Simulation summary

formula & case & method & remark & result \\
\hline
non-crystalline In–Ga–Zn oxide with [In]:[Ga]:[Zn] = 1:1:4 & metal with a share of the trapped electrons at an O vacancy holding one H (charge -1; with two electrons trapped on metals) & HSE06 on r2SCAN geometries & such values missed their lab check; a learned potential made the glass; most sites may ionize in a larger cell; some sites include a lasting rearrangement of the glass; most sites are probably less stable than at charge +1 & site-averaged magnitude of the ⁶⁷Zn NMR quadrupolar coupling C_Q (14 such Zn sites) 25.9 MHz; smallest absolute ⁶⁷Zn NQCC (C_Q) of 14 sites with Zn in that position 12.7 MHz; maximum magnitude of the ⁶⁷Zn quadrupolar coupling constant C_Q over 14 sites where that atom is Zn 44.8 MHz; site-to-site variation in the absolute ⁶⁷Zn quadrupole coupling constant C_Q (1σ, 14 zinc sites) 11.4 MHz; ⁶⁷Zn quadrupole coupling constant magnitude C_Q averaged over the 9 sites where the ⁶⁷Zn bonds to 3 O 21.2 MHz \\
non-crystalline In–Ga–Zn oxide with [In]:[Ga]:[Zn] = 2:1:3 & nearest metal to an H on metal at interstitial H (charge -1) & r²SCAN & such values missed their lab check; a learned potential made the glass; some sites aren't minima in HSE06; some sites include a lasting rearrangement of the glass; most sites probably have a lower form & site-averaged magnitude of the ⁶⁷Zn NMR quadrupolar coupling C_Q (17 such Zn sites) 19.1 MHz; smallest absolute ⁶⁷Zn NQCC (C_Q) of 17 sites with Zn in that position 8.3 MHz; maximum magnitude of the ⁶⁷Zn quadrupolar coupling constant C_Q over 17 sites where that atom is Zn 37.9 MHz; site-to-site variation in the absolute ⁶⁷Zn quadrupole coupling constant C_Q (1σ, 17 zinc sites) 6.9 MHz \\
amorphous gallium zinc oxide with an atomic Ga:Zn ratio of 1:5 & metal atom (of those within 4 Å) whose 1s level changes most at an O vacancy (charge +2) & LAK on r2SCAN geometries & such values missed their lab check; a learned potential made the glass; some sites include a lasting rearrangement of the glass & site-averaged magnitude of the ⁶⁷Zn NMR quadrupolar coupling C_Q (25 such Zn sites) 49.2 MHz; smallest absolute ⁶⁷Zn NQCC (C_Q) of 25 sites with Zn in that position 17.1 MHz; maximum magnitude of the ⁶⁷Zn quadrupolar coupling constant C_Q over 25 sites where that atom is Zn 61.8 MHz; site-to-site variation in the absolute ⁶⁷Zn quadrupole coupling constant C_Q (1σ, 25 zinc sites) 10.6 MHz; ⁶⁷Zn quadrupole coupling constant magnitude C_Q averaged over the 18 sites where the ⁶⁷Zn bonds to 3 O 52.9 MHz; ⁶⁷Zn quadrupole coupling constant magnitude C_Q averaged over the 5 sites where the ⁶⁷Zn bonds to 4 O 31.0 MHz \\
amorphous gallium zinc oxide with an atomic Ga:Zn ratio of 1:1 & metal with a share of the trapped electrons at interstitial H (charge -1; with two electrons trapped on metals) & HSE06 on r2SCAN geometries & such values missed their lab check; a learned potential made the glass; some sites may ionize in a larger cell; most sites include a lasting rearrangement of the glass & site-averaged magnitude of the ⁶⁷Zn NMR quadrupolar coupling C_Q (27 such Zn sites) 28.2 MHz; smallest absolute ⁶⁷Zn NQCC (C_Q) of 27 sites with Zn in that position 13.5 MHz; maximum magnitude of the ⁶⁷Zn quadrupolar coupling constant C_Q over 27 sites where that atom is Zn 48.3 MHz; site-to-site variation in the absolute ⁶⁷Zn quadrupole coupling constant C_Q (1σ, 27 zinc sites) 10.5 MHz; ⁶⁷Zn quadrupole coupling constant magnitude C_Q averaged over the 5 sites where the ⁶⁷Zn bonds to 2 O 44.4 MHz; ⁶⁷Zn quadrupole coupling constant magnitude C_Q averaged over the 22 sites where the ⁶⁷Zn bonds to 3 O 24.5 MHz \\